Task: estimate the r2SCAN ΔSCF result for Ge on C's site next to Mg on C's site in C (space group Fd-3m) (charge 0, atom: Mg with 9 C at 1.83 to 2.12 Å and 1 Ge at 2.22 Å, part of the defect) (remark: such values missed their lab check, which had only other elements; one k-point can split like atoms by about 0.3 eV; the frozen core may make Mg's shifts 10 to 20% too large).
Answer: Mg 2p XPS chemical shift vs. Mg on the C site (q = -2) 4.71 eV, initial-state Mg 2p binding-energy shift with respect to the Mg_C defect with charge -2 4.60 eV and final-state component of the Mg 2p CLS (vs. Mg_C with q = -2) 0.11 eV

Task: estimate the PBEsol ΔSCF on r2SCAN geometries result for the Mg–Cl complex (Mg$_\text{Zr}$–Cl$_\text{O}$) in baddeleyite (ZrO$_2$) (charge +3, on the O site with 3 Zr at 2.05 to 2.16 Å, atom: Mg with 5 O at 1.94 to 2.18 Å and 1 Cl at 2.44 Å, part of the defect) (remark: such values missed their lab check, which had only other elements; the frozen core may make Mg's shifts 10 to 20% too large).
Answer: Mg 2p XPS chemical shift vs. Mg on the Zr site (q = -2) 0.89 eV

Q: What does PBEsol ΔSCF on r2SCAN geometries give for the S–Mg complex (S$_\text{N}$–Mg$_\text{B}$) in cubic BN (charge 0, atom: Mg with 6 N at 1.79 to 2.44 Å, 1 S at 2.16 Å and 3 B at 2.16 Å, part of the defect) (remark: such values missed their lab check, which had only other elements; the frozen core may make Mg's shifts 10 to 20% too large)?
A: The Mg 2p XPS chemical shift vs. Mg on the B site (q = -1) is 1.21 eV.

Task: estimate the HSE06 ΔSCF on r2SCAN geometries result for the Mg–Cl complex (Mg$_\text{Ga}$–Cl$_\text{O}$) in monoclinic Ga$_2$O$_3$ (charge 0, on the Ga site with 6 O at 1.94 to 2.07 Å and the O site with 3 Ga at 1.84 to 1.94 Å, atom: Mg with 5 O at 1.96 to 2.14 Å and 1 Cl at 2.40 Å, part of the defect) (remark: such values missed their lab check, which had only other elements; the frozen core may make Mg's shifts 10 to 20% too large).
Answer: Mg 2p XPS chemical shift vs. Mg on the Ga site (q = -1) 0.67 eV

Q: What does HSE06 ΔSCF on r2SCAN geometries give for the vacancy–Ga complex (Va$_\text{O}$–Ga$_\text{Mg}$) in periclase (MgO) (charge +1, atom: Mg with 5 O at 2.02 to 2.08 Å, 2.2 Å from the defect) (remark: such values missed their lab check, which had only other elements; the frozen core may make Mg's shifts 10 to 20% too large)?
A: The Mg 2p core-level shift (CLS) referenced to the ideal bulk crystal is 0.43 eV.

Task: estimate the r2SCAN ΔSCF result for the Ti–Mg complex (Ti$_\text{Al}$–Mg$_\text{Al}$) in wurtzite AlN (space group P6$_3$mc, no. 186) (charge 0, atom: Mg with 4 N at 2.01 to 2.07 Å, part of the defect) (remark: such values missed their lab check, which had only other elements; the frozen core may make Mg's shifts 10 to 20% too large).
Answer: Mg 2p XPS chemical shift vs. Mg on the Al site (q = -1) 0.65 eV, initial-state Mg 2p binding-energy shift with respect to the Mg_Al defect with charge -1 0.67 eV and final-state component of the Mg 2p CLS (vs. Mg_Al with q = -1) -0.02 eV

Q: What does HSE06 ΔSCF on r2SCAN geometries give for Mg on Hf's site next to Y on Hf's site in HfZrO4 (space group Pc) (polar orthorhombic phase, Hf and Zr in alternate (001) planes, charge -1, atom: Mg with 7 O at 1.98 to 2.38 Å, part of the defect) (remark: such values missed their lab check, which had only other elements; the frozen core may make Mg's shifts 10 to 20% too large)?
A: The Mg 2p XPS chemical shift vs. Mg on the Hf site (q = -2) is 0.09 eV.